First-principles data

1. strontium zinc oxide (SrZnO$_2$) (Pnma): DFT (r2SCAN) high-frequency dielectric constant ε$_∞$ (r2SCAN) 3.88
2. Ba$_5$P$_2$O$_2$ (Ima2): DFT (r2SCAN) high-frequency dielectric constant ε$_∞$ (r2SCAN) 6.23
3. beta-NaFeO2-type zinc germanium nitride: DFT (r2SCAN) high-frequency dielectric constant ε$_∞$ (r2SCAN) 5.49
4. AgMgGaSe$_3$ (Cm): DFT (r2SCAN) high-frequency dielectric constant ε$_∞$ (r2SCAN) 6.31